Simulation summary

Task: estimate the LAK ΔSCF on r²SCAN geometries result for an O atom (of a hydroxyl; neighbours Ga at 1.89 Å (which has 4 O), Zn at 1.97 Å (4 O); H at 0.966 Å; 0.97 Å from the defect) at an O vacancy holding two H (charge +2; as one H on metal and a hydroxyl; the missing O was bonded to 2 Ga and 1 Zn; nearest metals Ga at 1.7 Å, Ga at 1.9 Å, In at 4.0 Å, Ga at 4.0 Å and Zn at 4.2 Å) in InGaZnO4 in a low-density amorphous state at 5.24 g/cm³ (remark: a learned potential made the glass; without the cell's charged background, about 0.2 eV higher per unit of positive charge).
Answer: O 1s chemical shift in binding energy, referenced to the average of all O sites in the defect-free film 2.45 eV

Q: What does r²SCAN ΔSCF on r²SCAN+rVV10 geometries give for an O atom (bonded to C; one of 4 alike) of intact adsorbed Mo(CO)6 on Ir(111), with a quarter layer of O in fcc hollows (2×2) (coverage 0.98 per nm²) (remark: not checked against measurements; partly dissociated, with a bond stretched by over 18%; at best metastable, as a reacted form is lower; a bond of the surface opens)?
A: The O 1s XPS chemical shift (work function of the adsorbate-free surface added) from O bound to C in gas-phase molybdenum hexacarbonyl is -1.51 eV, the initial-state part of the O 1s shift (relative to O bonded to C in gaseous hexacarbonylmolybdenum, after adding the adsorbate-free surface's work function) is 0.60 eV and the final-state (screening) part of the O 1s shift (relative to O bonded to C in gaseous hexacarbonylmolybdenum, after adding the adsorbate-free surface's work function) is -2.11 eV.

Q: What does r²SCAN ΔSCF give for an O atom (neighbours Ga at 1.86 Å (which has 4 O), In at 2.18 Å (4 O), In at 2.19 Å (5 O), Zn at 2.22 Å (4 O); 2.68 Å from the defect) at an O vacancy holding one H (charge +1; as H on metal; the missing O was bonded to 2 Ga and 1 Zn; nearest metals Ga at 1.8 Å, Zn at 1.9 Å, Ga at 2.6 Å, Ga at 2.7 Å and Ga at 3.7 Å) in amorphous In-Ga-Zn-O (In:Ga:Zn = 2:1:1) (remark: not checked against measurements; a learned potential made the glass; without the cell's charged background, about 0.2 eV higher per unit of positive charge)?
A: The O 1s chemical shift in binding energy, referenced to the average of all O sites in the defect-free film is 0.72 eV.

Q: What does r²SCAN ΔSCF on r²SCAN+rVV10 geometries give for an O atom (in C2H6GaO3; bonded to H and O; accepting 2 H bonds from O, donating an H bond to O) of the adsorbed product of the step O-GaMe2* + O3 → O-GaMe(CH2-OOOH)* (earlier: GaMe3 binds at O-H and loses Me as CH4) on α-cristobalite SiO2(101) with 4.9 single silanols per nm² (coverage 0.61 per nm²) (remark: not checked against measurements; the product may have lower forms)?
A: The chemical shift ΔE_b of the oxygen 1s binding energy relative to oxygen bonded to oxygen in O3 vapour is -3.01 eV, the initial-state O 1s CLS vs O bonded to O in O3(g) is -1.24 eV and the final-state part of ΔBE(O 1s) vs. O bonded to O in O3(g) is -1.77 eV.

Task: estimate the r²SCAN ΔSCF on HSE06 geometries result for an O atom (bonded to 3 Al at 1.78 to 1.94 Å; 6.0 Å into the amorphous Al2O3 from the interface) in a stack of Al2O3/InP(001) stack (In-terminated substrate) (remark: atoms' shifts narrowly missed their lab check; one small model of the interface).
Answer: O 1s XPS peak shift towards higher binding energy from the average position inside the amorphous Al2O3 0.61 eV

Task: estimate the HSE06 ΔSCF on r²SCAN geometries result for an O atom (neighbours In at 2.10 Å (which has 5 O), Zn at 2.14 Å (4 O), In at 2.16 Å (5 O), In at 2.20 Å (6 O); 2.87 Å from the defect) at an O vacancy holding one H (charge +1; as H on metal; the missing O was bonded to 2 In and 2 Zn; nearest metals In at 2.1 Å, Zn at 2.2 Å, In at 2.5 Å, Zn at 2.7 Å and Zn at 2.7 Å) in amorphous ternary oxide containing indium and zinc in a mole ratio of 1 to 3 (remark: not checked against measurements; a learned potential made the glass; without the cell's charged background, about 0.2 eV higher per unit of positive charge).
Answer: O 1s chemical shift in binding energy, referenced to the average of all O sites in the defect-free film 0.21 eV

Q: What does r²SCAN ΔSCF give for an O atom (neighbours Zn at 2.02 Å (which has 4 O), In at 2.04 Å (5 O), Zn at 2.11 Å (5 O), In at 2.12 Å (6 O)) in amorphous In-Ga-Zn oxide (In:Ga:Zn = 4:2:3) (defect-free, quenched sample 1) (remark: not checked against measurements; a learned potential made the glass)?
A: The O 1s chemical shift in binding energy, referenced to the average of all O sites in the defect-free film is -0.66 eV.

Q: What does r²SCAN ΔSCF give for the O atom (of those within 4 Å) whose 1s level changes most at an O vacancy holding one H (charge -1; with two electrons trapped on metals) in amorphous In-Ga-Zn-O (In:Ga:Zn = 1:4:1) (remark: not checked against measurements; a learned potential made the glass; without the cell's charged background, about 0.2 eV higher per unit of positive charge; some sites may ionize in a larger cell; some sites include a lasting rearrangement of the glass; most sites are probably less stable than at charge +1)?
A: The mean shift in O 1s core-electron binding energy (ΔCEBE) across 6 sites, measured from the oxygen average in the defect-free film is -0.34 eV, the O 1s core-level shift (CLS) from the mean O 1s BE of the defect-free film, minimum across 6 sites is -0.71 eV and the XPS binding-energy shift of O 1s from the oxygen average in the defect-free film (highest value among 6 sites) is 0.26 eV.

Task: estimate the PBEsol ΔSCF on r²SCAN geometries result for Mg on Zn's site next to interstitial Li in wurtzite ZnO (P63mc) (charge +1, atom: O with 1 Li at 1.93 Å, 1 Mg at 2.00 Å and 3 Zn at 2.03 to 2.06 Å, 1.9 Å from the defect) (remark: such values missed their lab check).
Answer: ΔE_B(O 1s) relative to the perfect crystal 0.48 eV

Q: What does PBEsol ΔSCF on HSE06 geometries give for an O atom (bonded to 2 Si at 1.62 to 1.64 Å with an angle of 132°; 4.3 Å from the defect's centre; 5.4 Å into the amorphous SiO2 from the interface) at an O vacancy (charge +2; 4.0 Å into the amorphous SiO2 from the interface) in a stack of SiO2 on 4H-SiC(11-20) (remark: atoms' shifts narrowly missed their lab check; one small model of the interface; not converged with the cell's size)?
A: The O 1s binding energy shift relative to the average inside the defect-free amorphous SiO2 is 0.93 eV and the initial-state component of the O 1s binding-energy shift, referenced to the average peak position inside the pristine a-SiO2 is 1.03 eV.

Task: estimate the HSE06 ΔSCF on r²SCAN+rVV10 geometries result for an O atom (bonded to C and Ti; accepting an H bond from N; one of 4 alike) of intact adsorbed Ti(OiPr)4 on β-Si3N4(0001) surface with 6.0 NH2 and 6.0 NH groups per nm² (coverage 0.67 per nm²) (remark: not checked against measurements).
Answer: core-level O 1s binding-energy shift (relative to O bonded to C and Ti in gaseous Ti(OiPr)4) -1.71 eV

Task: estimate the PBEsol ΔSCF on r²SCAN+rVV10 geometries result for an O atom (in C5MoO5; bonded to C, and to Mo of the surface; O-C 1.18 Å, O-surface Mo 2.46 Å) of reacted Mo(CO)6 (split into C5MoO5 (on Mo and O) and CO (on Mo)) on p(2×1)-O/Mo(110) (0.5 ML, threefold hollow) (coverage 0.89 per nm²) (remark: not checked against measurements; other products may be lower).
Answer: O 1s XPS chemical shift (work function of the adsorbate-free surface added) from O bound to C in gas-phase molybdenum hexacarbonyl -2.64 eV

Q: What does HSE06 ΔSCF on r²SCAN+rVV10 geometries give for an O atom (in C6H17N2OZr; bonded to H and Zr, and to Zr of the surface) of the adsorbed product of the step O-Zr(NEtMe)3* + H2O → O-Zr(NEtMe)2(OH)* + HNEtMe (earlier: Zr(NEtMe)4 binds at O-H and loses NEtMe as HNEtMe) on hydroxylated monoclinic ZrO2(-111) surface (4.5 bridging OH/nm²) (coverage 0.75 per nm²) (remark: not checked against measurements; the product may have lower forms)?
A: The O 1s chemical shift referenced to the oxygen atom bonded to 2 H in the free H2O molecule is -3.36 eV.

Task: estimate the LAK ΔSCF on r²SCAN geometries result for an O atom (bonded to 2 Al at 1.83 to 1.91 Å and 1 Y at 2.26 Å; bonded to the added Y; 4.2 Å into the amorphous Al2O3 from the electrode's outer plane) at Y on Al's site (3.6 Å into the amorphous Al2O3 from the electrode's outer plane) in a stack of sandwich of non-crystalline Al2O3 between TiN(001) slabs (oxygen content raised by 5.2 atoms per nm²) (remark: atoms' shifts narrowly missed their lab check; one small model of the interface; the stack has a lower, rebuilt form; includes a wider rearrangement of the stack; atoms move off their sites).
Answer: O 1s binding energy shift with respect to the same atom without the defect -0.11 eV

Task: estimate the PBEsol ΔSCF on HSE06 geometries result for an O atom (bonded to 2 Si at 1.67 to 1.69 Å and 1 Hf at 2.49 Å; 0.6 Å into the amorphous SiO2 from the SiO2/HfO2 interface nearest the channel's lower face) in a stack of HfO2/SiO2 on Si0.75Ge0.25(001) strained to Si (remark: atoms' shifts narrowly missed their lab check; one small model of the interface; the alloy is an ordered stand-in).
Answer: O 1s binding energy shift with respect to the average peak position within the amorphous SiO2 on the upper surface of the channel 0.50 eV, oxygen 1s chemical shift excluding final-state screening, referred to the average photoemission line inside the amorphous SiO2 on the upper surface of the channel 0.73 eV and O 1s CLS, final-state part (ref. mean line inside a-SiO2 on top channel face) -0.23 eV

Q: What does r²SCAN ΔSCF give for an O atom (bonded to 3 Hf at 2.01 to 2.36 Å; 2.8 Å from the defect's centre; 4.3 Å into the amorphous HfO2 from the electrode's outer plane) at C on O's site (2.1 Å into the amorphous HfO2 from the electrode's outer plane) in a stack of a-HfO2/a-SiO2 between TiN(001) electrodes with 1.7 extra O atoms per nm² (remark: atoms' shifts narrowly missed their lab check; one small model of the interface; includes a wider rearrangement of the stack)?
A: The O 1s binding energy shift with respect to the same atom without the defect is -0.36 eV.